First-principles data

compound & space group & case & experimental value & method & remark & result \\
\hline
Co$_5$PtNi$_2$ & I4/mmm & - & - & DFT (r2SCAN) & - & crystal density 11.04 g cm⁻³; mean nearest-neighbor separation 2.507 Å; lattice parameter a 5.015 Å; c 7.261 Å; average distance between Co and its 12 nearest neighbours 2.527 Å; average distance between Pt and its 12 nearest neighbours 2.527 Å \\
Sc$_2$WB$_6$ & P6/mmm & - & - & DFT (r2SCAN) & - & crystal density 6.708 g cm⁻³; mean nearest-neighbor separation 1.993 Å; lattice parameter a 5.346 Å; c 3.387 Å; ⟨d⟩ from the W site to its 12 NNs 2.443 Å \\
Ga$_5$Al$_2$NAs$_6$ & R3m & - & - & DFT (r2SCAN) & - & crystal density 4.857 g cm⁻³; mean nearest-neighbor separation 2.344 Å; lattice parameter a 3.915 Å; c 66.92 Å; ⟨d⟩ from the N site to its 4 NNs 2.220 Å \\
Sn$_2$GeSi$_6$C & Cm & - & - & DFT (r2SCAN) & - & crystal density 3.910 g cm⁻³; mean nearest-neighbor separation 2.287 Å; lattice parameter a 12.97 Å; unit-cell parameter b 3.868 Å; c 9.563 Å; angle β between the conventional lattice vectors a and c 119.7 ° \\
YIn$_2$Sc$_3$O$_6$ & C2/m & - & - & DFT (r2SCAN) & - & crystal density 4.834 g cm⁻³; mean nearest-neighbor separation 2.089 Å; lattice parameter a 5.942 Å; unit-cell parameter b 10.30 Å; c 6.480 Å; angle β between the conventional lattice vectors a and c 107.8 ° \\
V$_3$ZnC$_2$ & P6$_3$/mmc & - & - & DFT (r2SCAN) & - & crystal density 6.152 g cm⁻³; mean nearest-neighbor separation 2.118 Å; lattice parameter a 2.930 Å; c 17.59 Å; ⟨d⟩ from the Zn site to its 12 NNs 2.831 Å \\
hcp Zn & P6$_3$/mmc & unrelaxed symmetry: Cmcm & density 7.1 g/cm³ (hexagonal), a = 2.665, c = 4.947 Å (hcp, 298 K) & DFT (r2SCAN) & - & crystal density 7.562 g cm⁻³; mean nearest-neighbor separation 2.619 Å; lattice parameter a 2.619 Å; c 4.834 Å; minimum nearest-neighbour distance for Zn 2.619 Å \\
Cu2Sn & P-3m1 & - & - & DFT (r2SCAN) & - & crystal density 8.725 g cm⁻³; mean nearest-neighbor separation 2.637 Å; lattice parameter a 4.435 Å; c 5.492 Å; ⟨d⟩ from the Sn site to its 14 NNs 2.956 Å \\
Sr2Ag2AsPO8 & Amm2 & - & - & DFT (r2SCAN) & - & crystal density 5.066 g cm⁻³; mean nearest-neighbor separation 1.843 Å; lattice parameter a 7.177 Å; unit-cell parameter b 5.983 Å; c 9.539 Å; average distance between P and its 4 nearest neighbours 1.551 Å \\
TaTiPd$_4$Zn$_2$ & Cmmm & - & - & DFT (r2SCAN) & - & crystal density 10.99 g cm⁻³; mean nearest-neighbor separation 2.743 Å; lattice parameter a 5.579 Å; unit-cell parameter b 7.626 Å; c 5.576 Å; average distance between Ti and its 12 nearest neighbours 2.758 Å \\
Au2HgTe2 & Pmmn & - & - & DFT-PBEsol & - & crystal density 11.38 g cm⁻³; mean nearest-neighbor separation 2.783 Å; lattice parameter a 4.047 Å; unit-cell parameter b 5.694 Å; c 10.76 Å; ⟨d⟩ from the Au site to its 6 NNs 2.830 Å \\
HfZr4VN6 & P3m1 & - & - & DFT (r2SCAN) & not the ground state; doubtful & crystal density 8.219 g cm⁻³; mean nearest-neighbor separation 2.232 Å; lattice parameter a 3.200 Å; c 15.46 Å; ⟨d⟩ from the Zr site to its 6 NNs 2.277 Å \\
Fr$_2$Ga$_2$P$_2$O & C2/m & - & - & hybrid DFT (HSE06) & - & crystal density 6.009 g cm⁻³; mean nearest-neighbor separation 2.437 Å; lattice parameter a 12.12 Å; unit-cell parameter b 4.021 Å; c 8.705 Å; angle β between the conventional lattice vectors a and c 120.1 ° \\
Mg2ZrRh4In & P4/mmm & - & - & DFT (r2SCAN) & - & crystal density 8.747 g cm⁻³; mean nearest-neighbor separation 2.737 Å; lattice parameter a 4.455 Å; c 6.372 Å; ⟨d⟩ from the Zr site to its 8 NNs 2.735 Å \\
Zr$_4$Ta$_4$AgAu$_3$ & I4mm & - & - & DFT (r2SCAN) & - & crystal density 12.90 g cm⁻³; mean nearest-neighbor separation 2.859 Å; lattice parameter a 4.902 Å; c 19.15 Å; average distance between Ag and its 14 nearest neighbours 3.106 Å; average distance between Au and its 14 nearest neighbours 3.101 Å \\
Ca$_2$ScNbO$_6$ & Fm$\bar{3}$m & - & - & hybrid DFT (HSE06) & - & crystal density 4.079 g cm⁻³; mean nearest-neighbor separation 2.137 Å; lattice parameter a 7.996 Å; ⟨d⟩ from the Ca site to its 12 NNs 2.828 Å \\
CaGaSiN & P4/nmm & - & - & DFT (r2SCAN) & - & crystal density 3.743 g cm⁻³; mean nearest-neighbor separation 2.031 Å; lattice parameter a 3.959 Å; c 8.596 Å; ⟨d⟩ from the Ga site to its 4 NNs 2.482 Å \\
ZrPtGe & F$\bar{4}$3m & biaxial ε$_∥$ = -1.5%, (001) plane & - & DFT (r2SCAN) & - & crystal density 10.28 g cm⁻³; mean nearest-neighbor separation 2.661 Å; shortest Pt–neighbor distance in the first coordination shell 2.661 Å; longest Pt–X distance (X = first-shell neighbor) 2.661 Å; out-of-plane strain ε$_⊥$ for the (001) orientation 1.718 % \\
TlInBr$_3$ & R3 & - & - & DFT-PBEsol & - & crystal density 5.253 g cm⁻³; mean nearest-neighbor separation 2.856 Å; lattice parameter a 7.847 Å; c 19.88 Å; avg. NN distance (Br) 2.702 Å \\
AuNi₂ZnN & P4/mmm & - & - & DFT (r2SCAN) & - & crystal density 11.21 g cm⁻³; mean nearest-neighbor separation 2.082 Å; lattice parameter a 3.805 Å; c 4.026 Å; ⟨d⟩ from the Zn site to its 2 NNs 2.013 Å \\
V$_4$LiCuC$_2$ & P$\bar{6}$m2 & - & - & DFT (r2SCAN) & - & crystal density 5.114 g cm⁻³; mean nearest-neighbor separation 2.184 Å; lattice parameter a 2.871 Å; c 13.56 Å; ⟨d⟩ from the Li site to its 12 NNs 2.934 Å \\
AlSiTe3 & P-31m & - & - & r2SCAN+rVV10 & - & crystal density 4.987 g cm⁻³; mean nearest-neighbor separation 2.530 Å; lattice parameter a 6.863 Å; c 7.149 Å; ⟨d⟩ from the Al site to its 6 NNs 2.839 Å \\
BeHg$_3$S$_4$ & P$\bar{4}$3m & - & - & DFT (r2SCAN) & - & crystal density 6.818 g cm⁻³; mean nearest-neighbor separation 2.299 Å; lattice parameter a 5.646 Å; avg. NN distance (S) 2.141 Å \\
MgHg$_5$Se$_4$Te$_2$ & P3m1 & - & - & DFT (r2SCAN) & - & crystal density 7.126 g cm⁻³; mean nearest-neighbor separation 2.696 Å; lattice parameter a 4.442 Å; c 21.80 Å; ⟨d⟩ from the Hg site to its 4 NNs 2.733 Å \\
MoCo$_2$ & Cmcm & - & - & DFT (r2SCAN) & - & crystal density 10.07 g cm⁻³; mean nearest-neighbor separation 2.524 Å; lattice parameter a 2.595 Å; unit-cell parameter b 13.26 Å; c 4.101 Å; ⟨d⟩ from the Co site to its 12 NNs 2.552 Å \\
Zn$_4$Se$_3$S & P$\bar{4}$3m & - & - & DFT (r2SCAN) & - & crystal density 5.029 g cm⁻³; mean nearest-neighbor separation 2.392 Å; lattice parameter a 5.595 Å; average distance between S and its 4 nearest neighbours 2.362 Å; average distance between Se and its 4 nearest neighbours 2.444 Å \\
NaO & P-6m2 & - & NaO (hexagonal, P-62m): density 2.6 g/cm³ & hybrid DFT (HSE06) & - & crystal density 2.551 g cm⁻³; mean nearest-neighbor separation 1.957 Å; lattice parameter a 3.666 Å; c 4.362 Å; ⟨d⟩ from the Na site to its 6 NNs 2.399 Å \\
Sr$_3$Ca$_2$ZnN$_3$Cl$_3$ & Cm & - & - & DFT-PBEsol & - & crystal density 3.916 g cm⁻³; mean nearest-neighbor separation 2.468 Å; lattice parameter a 6.329 Å; unit-cell parameter b 10.97 Å; c 7.127 Å; angle β between the conventional lattice vectors a and c 107.5 ° \\
CsLi$_3$Cl$_4$ & Cmmm & - & - & DFT (r2SCAN) & - & crystal density 2.584 g cm⁻³; mean nearest-neighbor separation 2.732 Å; lattice parameter a 8.379 Å; unit-cell parameter b 11.62 Å; c 3.900 Å; average distance between Li and its 6 nearest neighbours 2.791 Å \\
BiOF & P6$_3$mc & - & BiOF (zavaritskite, P4/nmm): density 9.21 g/cm³ (calculated from X-ray cell) & DFT (r2SCAN) & - & crystal density 9.608 g cm⁻³; mean nearest-neighbor separation 2.275 Å; lattice parameter a 4.079 Å; c 5.851 Å; ⟨d⟩ from the O site to its 10 NNs 2.623 Å \\
GeSe$_2$ & P4$_1$2$_1$2 & - & GeSe2 (amorphous): density 4.22 g/cm³ & DFT (r2SCAN) & - & crystal density 4.576 g cm⁻³; mean nearest-neighbor separation 2.354 Å; lattice parameter a 6.228 Å; c 8.628 Å; ⟨d⟩ from the Se site to its 2 NNs 2.378 Å \\
Mn$_3$CoSn$_8$ & P422 & - & - & DFT (r2SCAN) & - & crystal density 7.864 g cm⁻³; mean nearest-neighbor separation 2.777 Å; lattice parameter a 6.640 Å; c 5.620 Å; ⟨d⟩ from the Mn site to its 10 NNs 2.861 Å \\